Calculated properties

[DFT-r2SCAN] AsSYZr (0 0 1) surface (P4/nmm, #129): work function = 2.14 eV
[the study of doping limits (r2SCAN, against HSE06's band edges)] In2O5Si (C2/c, #15): p-type doping limit above the valence-band top = 1.18 eV, n-type doping limit below the conduction-band bottom = -1.26 eV
[DD-r2SCANH with spin-orbit coupling] Li2Sr2Mg2SiTe3 (P-3m1): excess of the least direct gap over the band gap by DD-r2SCANH = 0.92 eV
[r2SCAN+rVV10] Ca2Sb (I4/mmm, #139): bulk modulus = 39 GPa